Simulation summary

ThCr2Si2-type KNi2Se2 [I4/mmm] was studied in r2SCAN, for the best-conducting or the mean polarisation, where its ħω_p of the lowest plasmon (most conductive polarisation or polarisation average) equals 2.85 eV.
AuCaIn2 [Cmcm, no. 63] was studied in r2SCAN+rVV10, for the best-conducting or the mean polarisation, where its ħω_p of the lowest plasmon (most conductive polarisation or polarisation average) equals 11.54 eV.
ThGa2C2 [P-3m1] was studied in r2SCAN, for the best-conducting or the mean polarisation, where its ħω_p of the lowest plasmon (most conductive polarisation or polarisation average) equals 1.53 eV.
Within r2SCAN+rVV10, for the best-conducting or the mean polarisation, BaBi2Zn [I4/mmm, no. 139] is found to have a ħω_p of the lowest plasmon (most conductive polarisation or polarisation average) of 11.51 eV.
Within r2SCAN, for the best-conducting or the mean polarisation, Li5Pt3Sb3 [I-4m2, no. 119] is found to have a ħω_p of the lowest plasmon (most conductive polarisation or polarisation average) of 2.47 eV.
Within PBEsol, for the best-conducting or the mean polarisation, Al5Pd4Si3 [P-43m, no. 215] (wavelength: 585, thickness: 10) is found to have a ħω_p of the lowest plasmon (most conductive polarisation or polarisation average) of 2.15 eV.
Within PBE, for the best-conducting or the mean polarisation, Li2Pd2Sn [R-3m, no. 166] (wavelength: 633, thickness: 10) is found to have a ħω_p of the lowest plasmon (most conductive polarisation or polarisation average) of 12.06 eV.
HfSeI [P42/mmc] was studied in r2SCAN+rVV10, for the best-conducting or the mean polarisation, where its ħω_p of the lowest plasmon (most conductive polarisation or polarisation average) equals 19.40 eV.